First-principles data

- C26H12Cl4GaS14 in P2_1/m: r²SCAN+D3(BJ) (remark: doubtful: the average over energy may be far from the value at the Fermi level itself, and can even change the other way) N(E) within ~0.4 eV of E_F 0.054 states/eV per atom
- GeSi12C in R3m, +1% biaxial strain parallel to (0001): r2SCAN N(E) within ~0.4 eV of E_F 0.043 states/eV per atom, strain energy 2.617 meV/atom, mean in-plane stress (negative in compression) 2.199 GPa